DFT results

dissociation of aqueous [Zn(SO4)(H2O)5] into H⁺ and [Zn(SO4)(OH)(H2O)4]⁻, ligand, in any protonation state: sulfate
functional: PBE0-D3(BJ)/SMD//B3LYP-D4 with no outer waters and a literature proton hydration energy
remark: the same calculation in ωB97M-V/SMD missed its lab check; the method's mean absolute error on like measurements is 4.1 log units
pK_a at 25 °C: 13.0

the aqueous equilibrium [Cu(C2HO4)(H2O)5]⁺ ⇌ [Cu(C2O4)(H2O)4] + H2O + H⁺, ligand, in any protonation state: oxalate
functional: r2SCAN-D4/SMD//B3LYP-D4 with no outer waters and a literature proton hydration energy
remark: the same calculation in ωB97M-V/SMD missed its lab check; the method's mean absolute error on like measurements is 4.0 log units
pK_a at 25 °C: -5.0

the aqueous equilibrium HNO3 ⇌ NO3⁻ + H⁺, ligand, in any protonation state: nitrate
functional: r2SCAN-D4/SMD//B3LYP-D4 with 12 explicit outer waters
remark: the method's mean absolute error on like measurements is 2.0 log units; a structure keeps a stray imaginary mode; a species often fell apart among outer waters
pK_a at 25 °C: -3.3

the aqueous equilibrium [Sb(OH)(H2O)4]²⁺ ⇌ [Sb(OH)2(H2O)2]⁺ + H2O + H⁺
functional: ωB97M-V/C-PCM//B3LYP-D4 with no outer waters and a literature proton hydration energy
remark: the same calculation in ωB97M-V/SMD missed its lab check
pK_a at 25 °C: -14.4